Q: What does r2SCAN+rVV10 give for the reaction O-W(NtBu)2(NMe2)* + H2O2 → O-W(NtBu)2(OOH)* + HNMe2 (co-reactant's ligand exchange; following O-H* + W(NtBu)2(NMe2)2 → O-W(NtBu)2(NMe2)* + HNMe2; the grafted W is bonded to one O of the surface) on α-cristobalite SiO<sub>2</sub>(101) slab with 4.9 single Si–OH groups per square nanometer of surface (simulation cell of area 1.63 nm²)?
A: The top of the slab's occupied states referenced to vacuum after the step once any gaseous product has left is -5.99 eV, the vacuum-referenced LUMO level of the slab after the step and desorption of any gaseous product is -2.17 eV and the outward dipole of the supercell after the reaction and removal of any gaseous by-product, minus that of the pre-reaction surface is 0.08 e Å.